Computed values

MnPd5 (P-62m, #189) by GGA-PBEsol → majority-spin plasma energy 3.5 eV, Fermi-level DOS of majority-spin electrons 1.02 per eV per atom, majority-spin electron–phonon coupling constant λ 0.27, transport EPC parameter in the majority spin channel 0.43, ωp for minority-spin electrons 2.9 eV, minority-spin DOS at EF 0.46 per eV per atom
CsCl-type GdAg (Pm-3m) by GGA-PBEsol → plasma energy ħω_p per spin 2.9 eV, N(EF) per spin 0.36 per eV per atom, electron–phonon coupling constant λ for each spin channel 0.30, λtr (each spin) 0.33
YTiGe (I4/mmm, #139) by GGA-PBEsol → majority-spin plasma energy 2.4 eV, Fermi-level DOS of majority-spin electrons 0.41 per eV per atom, majority-spin electron–phonon coupling constant λ 0.49, transport EPC parameter in the majority spin channel 0.51, ωp for minority-spin electrons 1.7 eV, minority-spin DOS at EF 0.65 per eV per atom